GaCd2CuTe4 (I-42m, No. 121) was studied in r2SCAN meta-GGA, where its net moment equals 0.00 μB/atom.
Ir3Si2 (P-3m1, No. 164) was studied in r2SCAN meta-GGA, where its logarithmic mean energy of the phonons that couple in r2SCAN equals 16.5 meV and its product of λ and the phonons' mean square energy in r2SCAN equals 109 meV².
BaSeF (Cmce, No. 64) was studied in diffusion Monte Carlo on cohesion (with LDA's fixed nodes), where its cohesive energy by diffusion Monte Carlo equals 4.70 eV per atom.
Within r2SCAN meta-GGA, Y6Ni2Rh (Immm) is found to have an energy of formation of -0.36 eV/atom.
Within r2SCAN meta-GGA, the (001) surface of GdNiO3 (Pnma) is found to have a work function of 5.55 eV.
a WCs2Se4(111) slab (Pnma, No. 62) was studied in r²SCAN+rVV10, where its surface energy equals 0.24 J/m2.
Within derived from r²SCAN and from diffusion Monte Carlo on cohesion (with LDA's fixed nodes), Al4B6O15 (R3) is found to have a cohesive energy per volume by diffusion Monte Carlo of 0.677 eV/Å³.
orthorhombic antimony selenide was studied in r²SCAN+rVV10, where its net moment equals 0.00 μB/atom.